crystal, symmetry, system, theory, remark, result
barium lanthanum indium oxide BaLa2In2O7, "P4_2/mnm, No. 136", "(101) surface, terminated by LaO2 over InO, from the bulk band edges", r2SCAN meta-GGA, -, electron affinity 0.56 eV
hcp Zr, -, Ti at infinite dilution, r2SCAN meta-GGA, it replaces Zr, enthalpy of solution from the pure element 0.21 eV; enthalpy of dissolution per solute atom at saturation 0.21 eV; volume change of the host lattice -6.2 Å³ per solute atom; strongest impurity–vacancy binding energy (vacancy on a neighbouring site) -0.03 eV
rutile GeO2, -, defect pair of a F atom occupying an O lattice site and a Ge vacancy defect (F_O–Vac_Ge), HSE06 hybrid DFT, F_O–v_Ge(+1) can rearrange into a lower defect; the host may rearrange around F_O–v_Ge(+1); F_O–v_Ge can rearrange into a lower defect, magnetic moment (q = +1) 0 μ_B
potassium erbium oxide KErO2, "R-3m, No. 166", K vacancy defect (Vac_K), r²SCAN with HSE06 band edges, further charges may be stable; 4f levels left out, (0/1−) thermodynamic transition level above the valence band edge 0.95 eV; (0/1−) thermodynamic transition level below the conduction band edge 4.69 eV
LiGeBO4, "I-4, No. 82", Ge-on-Li antisite defect (Ge_Li), r²SCAN with HSE06 band edges, further charges may be stable, "E_ZPL (electron capture, initial charge +3) 4.52 eV; reorganization energy for electron capture by the q = +3 defect 1.37 eV; mean phonon energy ħω for electron capture at q = +3 73 meV; lower-bound estimate of the Huang–Rhys parameter S for electron trapping in charge state +3 18.6; classical barrier for electron capture by multiphonon emission at a center of charge +3 1.81 eV; peak photon energy emitted if electron capture by the +3 charge state is radiative 3.15 eV"
zinc-blende GaAs, -, defect pair of a Sn atom occupying a Ga lattice site and a Zn atom occupying a Ga lattice site (Sn_Ga–Zn_Ga), r2SCAN meta-GGA, -, complex binding energy (energy released on pairing) for (Sn_Ga-Zn_Ga)^{×} formed from Sn_Ga^{•} + Zn_Ga′ 0.29 eV
bismuth gallium iridium sulfide BiGaIr2S6, "P2_1/m, No. 11", "S vacancy defect (Vac_S), 2e position (0.05, 0.25, 0.8), grown under conditions most conducive to this defect", r²SCAN with HSE06 band edges, further charges may be stable, E_form (EF at midgap) 1.11 eV
ordered Mg0.25Cd0.25Zn0.5Te, "I-42m, No. 121", Te vacancy defect (Vac_Te), HSE06 hybrid DFT, -, (2+/0) thermodynamic transition level above the valence band edge 1.02 eV; (2+/0) thermodynamic transition level below the conduction band edge 1.22 eV; (0/2−) thermodynamic transition level above the valence band edge 2.00 eV; (0/2−) thermodynamic transition level below the conduction band edge 0.24 eV
TiSn9O20, C2/m, interstitial O, r²SCAN with HSE06 band edges, -, (2+/1+) thermodynamic transition level above the valence band edge 0.07 eV; (2+/1+) thermodynamic transition level below the conduction band edge 3.20 eV; (1+/0) thermodynamic transition level above the valence band edge 0.89 eV; (1+/0) thermodynamic transition level below the conduction band edge 2.38 eV; (0/1−) thermodynamic transition level above the valence band edge 3.09 eV; (0/1−) thermodynamic transition level below the conduction band edge 0.18 eV
Pa (100) surface, "I4/mmm, No. 139", terminated by half a plane of Pa over Pa, r2SCAN meta-GGA, -, work function φ 3.34 eV
zinc-blende ZnTe, -, defect pair of a N atom occupying a Te lattice site and a P atom occupying a Te lattice site (N_Te–P_Te), HSE06 hybrid DFT, shallow levels aren't counted, most negative thermodynamically stable charge state -2 e
ordered GaSb0.75As0.25 (110) surface, "I-42m, No. 121", "terminated by Ga over 2 Sb, from the bulk band edges", r²SCAN+rVV10, -, ionization energy 4.78 eV
bismuth indium selenide BiInSe3, "R3m, No. 160", "Se-on-In antisite defect (Se_In), at the allowed chemical potentials that minimize its formation energy", r²SCAN+rVV10 with HSE06 band edges, -, "defect formation energy ΔHD,q (q = +1, EF = EV) 0.37 eV; defect formation energy ΔHD,q (q = 0, EF = EV) 1.08 eV; defect formation energy ΔHD,q (q = -1, EF = EV) 1.55 eV; defect formation energy ΔHD,q (q = -3, EF = EV) 4.50 eV"
BaTiO3, Amm2, Nb on Ti's site, HSE06 hybrid DFT, "further charges may be stable; By its imaginary polar vibration the perfect crystal would distort at 0 K, and these numbers are for the undistorted form", (1+/0) thermodynamic transition level above the valence band edge 3.41 eV; (1+/0) thermodynamic transition level below the conduction band edge 0.51 eV
wurtzite GaN, "P6_3mc, No. 186", defect pair of an O atom occupying a N lattice site and a S atom occupying a N lattice site (O_N–S_N), HSE06 hybrid DFT, -, complex binding energy (energy released on pairing) for EF at the VBM -0.43 eV; complex binding energy (energy released on pairing) for EF at midgap -0.43 eV; complex binding energy (energy released on pairing) for EF at the CBM -0.24 eV; complex binding energy (energy released on pairing) for neutral pair from neutral constituents -0.24 eV
Fe-Co compound Fe3Co, "P4/mmm, No. 123", "paired Co-on-Fe and Fe-on-Co antisites, charge: 0", r2SCAN meta-GGA, -, close anti-site pair energy 0.00 eV
baddeleyite-type HfO2, -, defect pair of a C atom occupying an O lattice site and an In atom occupying a Hf lattice site (C_O–In_Hf), r2SCAN meta-GGA, -, "E_rel (lowest found at r = 3.84 Å, q = -3, zero at the nearest pair) 0.09 eV; E_rel (lowest found at r = 4.02 Å, q = -3, zero at the nearest pair) 0.17 eV; E_rel (lowest found at r = 4.24 Å, q = -3, zero at the nearest pair) 0.10 eV; E_rel (lowest found at r = 4.36 Å, q = -3, zero at the nearest pair) 0.08 eV; E_rel (lowest found at r = 4.45 Å, q = -3, zero at the nearest pair) 0.13 eV; E_rel (lowest found at r = 4.49 Å, q = -3, zero at the nearest pair) 0.23 eV"
Y2OS2, "P2_1/c, No. 14", -, r2SCAN meta-GGA, -, E_form -2.95 eV/atom
ScSbSe3, R3m, "interstitial Sb, in the growth that favours it most", r²SCAN+rVV10 with HSE06 band edges, further charges may be stable, E_form (EF at midgap) 2.33 eV
barium strontium molybdenum oxide Ba2SrMoO6, "C2/m, No. 12", "(11-1) surface, terminated by O over 2 Ba, from the bulk band edges", r2SCAN meta-GGA, -, electron affinity 1.72 eV
Ba6PdP, C2/m, -, r²SCAN+rVV10, -, V/N 52.1 Å³/atom
magnesium tantalum iridium antimonide MgTa2Ir3Sb3, "Cc, No. 9", "C atom occupying a Sb lattice site (C_Sb), position 4a, x/a = 0.25, y/b = 0.25, z/c = 0.26", r²SCAN with HSE06 band edges, -, "E_ZPL (electron capture, initial charge 0) 0.78 eV; reorganization energy for electron capture by the q = 0 defect 0.12 eV; mean phonon energy ħω for electron capture at q = 0 24 meV; lower-bound estimate of the Huang–Rhys parameter S for electron trapping in charge state 0 5.1; classical barrier for electron capture by multiphonon emission at a center of charge 0 0.89 eV; peak photon energy emitted if electron capture by the 0 charge state is radiative 0.66 eV"
IrAs3, Im-3, "(310) surface, ending in half a plane of Ir over As, from the bulk band edges", HSE06 hybrid DFT, -, ionization energy 4.27 eV
wurtzite AlN, -, "neutral Al vacancy defect (Vac_Al), under aluminum-rich conditions", r2SCAN meta-GGA, -, unrelaxed E_form 10.24 eV; total magnetic moment change ΔM 3 μ_B
BaSi2O5 (210) surface, "Pnma, No. 62", "terminated by half a plane of O over O and Ba, from the bulk band edges", r2SCAN meta-GGA, -, electron affinity 1.81 eV
tantalum nickel phosphide TaNiP, "Pnma, No. 62", "(100) surface, terminated by Ta over Ni", r2SCAN meta-GGA, -, γ_surf 2.47 J m⁻²
Co4Ir5, Immm, "(010) surface, ending in Co2Ir over 3 Ir", r2SCAN meta-GGA, -, mean tensile surface stress (τ11 + τ22)/2 1.1 N/m
cadmium oxide CdO, "Fm-3m, No. 225", self-trapped hole (STH), r2SCAN meta-GGA, no self-trapped carrier was found, self-trapping energy 0.00 eV
NaCl, -, "Cl migration by the vacancy mechanism, rock-salt, charge +1", RPA+ on HSE06's orbitals, -, migration barrier for the shortest hop (3.97 Å) 0.81 eV
bismuth platinum oxide Bi2Pt2O7, "Fd-3m, No. 227", Sn atom occupying a Bi lattice site (Sn_Bi), r²SCAN with HSE06 band edges, further charges may be stable, unpaired electron count at charge +1 0.00; unpaired electron count at charge 0 1
CaAg2(CO3)2 (0001) surface, "R-3, No. 148", terminated by Ag over CO3, r2SCAN meta-GGA, -, outward shift δz of outer Ag atoms with respect to mid-slab -0.64 Å
nickel germanide Ni5Ge, "C2/m, No. 12", "(11-2) surface, terminated by Ni5Ge over Ni5Ge", r2SCAN meta-GGA, -, work function φ 4.93 eV